Calculated properties

With r2SCAN+rVV10, we obtain for CoF<sub>2</sub>(100) covered by t-ZrO<sub>2</sub>(100) a work of separation (WoS) of 1.37 J/m2, a closest atomic contact across the interface of 1.83 angstrom and an interfacial dipole shift of -1.41 eV.

Calculations on LiAlGe(110) covered by WSe<sub>2</sub>(0001) with r2SCAN+rVV10 yield a work of separation (WoS) of 0.32 J/m2, a closest atomic contact across the interface of 2.81 angstrom and an interfacial dipole shift of 0.08 eV.

Calculations on InGaAs<sub>2</sub>(100) [zincblende (110)] covered by LaSb<sub>5</sub>O<sub>12</sub>(10-14) with r2SCAN+rVV10 yield a work of separation (WoS) of 0.69 J/m2, a closest atomic contact across the interface of 1.83 angstrom and an interfacial dipole shift of -0.35 eV.

With r2SCAN+rVV10, we obtain for Pm-3n Mo3Ga(100) on P42/mnm MnF2(100) (remark: this method failed a lab check: work of separation) a work of separation (WoS) of 1.37 J/m2.